Computed values

r²SCAN run on Cu2CaSb2 (space group I4/mmm), Mössbauer hyperfine parameters of 121Sb finished: isomeric shift of Sb referred to InSb = 0.53 mm/s, eQV_zz(Sb) = -10.20 mm/s, principal component of the electric field gradient at the antimony site = 23.3 ×10²¹ V/m², EFG asymmetry parameter η at the Sb site = 0.00